DFT results

Calculations on the etch step (*O)3Si(NH2) + H2O(g) → (*O)3Si(OH) + NH3(g) (H2O replacing NH2) on α-cristobalite SiO2(101) at a single-silanol coverage of 4.9 groups/nm² (computational cell spanning 1.63 nm² in the surface plane) with r²SCAN+rVV10 (remark: this method missed its lab check on barriers) yield an activation barrier (from the adsorbed state) of 1.47 eV, a transition-state energy (relative to the separated reactants) of 0.71 eV and a reverse barrier (from the adsorbed products) of 1.32 eV.